Crystal  Symmetry  Case  Theory  Remark  Energy cost of the most favourable interchange of two atoms of different species [eV]
FrMgSb  P4/nmm  elements: metals  r²SCAN  -  4.46
Nb2Be17  P63/mmc  -  r²SCAN  -  3.66
Zr3FeN  Cmcm  -  r²SCAN  -  3.05
YGeTe3  C2/m  elements: metals  r²SCAN  another defect is cheaper  2.31
In2TeSe  R3m  elements: metals  r²SCAN  -  1.68
RbCu2PaS4  C2/m  elements: metals  HSE06  another defect is cheaper  2.92
SrPoO3  R-3  elements: metals  r²SCAN  -  0.38
Sc2Ni6B  Fm-3m  -  r²SCAN  another defect is cheaper  2.39